Calculated properties

MS2 run on GaScAg2SSe3 in P1, no. 1 (remark: doubtful: it includes the strain energy of another functional's geometry) finished: energy of mixing from Ag2Ga2SSe3 and Ag2Sc2SSe3 in the C2 structure = 6.702 meV/atom